First-principles data

| compound | space group | case | method | work function [eV] |
|---|---|---|---|---|
| tetragonal Fe₇Si | I4/mmm | (100) surface plane, 3.9 Å slab | r2SCAN meta-GGA | 4.80 |